DFT results

* diamond cubic Si, complex of interstitial Co and Ge at a substitutional site, charge +1, spin 1, about C2v symmetry, nucleus: Si with 4 Si at 2.35 to 2.36 Å, 4.52 Å from the atom with the most spin, mean of 4 alike: PBEsol on HSE06 geometries Voronoi atomic spin population ρ 0.013 electrons